r2SCAN gives the (112) surface plane of K₂Ag₄CdF₁₆ (P422, No. 89) an ionization energy of 8.70 eV.
r2SCAN+U predicts that Fe₃InGaO₆ (P1, No. 1) has a net magnetic moment of 0.00 μB/atom.
r2SCAN predicts that Zr5GaBi (P21/m) has a density of 7.72 g/cm³, an energy above competing phases of 59 meV/atom, a cohesive energy of 5.19 eV/atom and a states at Fermi level of 0.68 per eV per atom.
r2SCAN predicts that SrScCoRuAg (Cmcm, No. 63) (remark: the magnetic order is undecided) has a net magnetic moment of 0.30 μB/atom.
HSEsol predicts that Li2Cd4BeSe6 (I-4) has a calculated least direct gap of 1.35 eV and a density of 5.23 g/cm³.
r2SCAN gives Mn₂IrPd (I4/mmm, No. 139) a bulk modulus of 167 GPa.
r2SCAN predicts that the (211) surface of ZrTi3Mn4Fe4 (P-4m2) has a surface energy of 2.24 J/m2.
r2SCAN predicts that HfCrSn₂ (P4/nmm, No. 129) (spin polarization neglected) has a density of 9.94 g/cm³, a cohesive energy of 3.97 eV/atom and a states at Fermi level of 0.852 per eV per atom.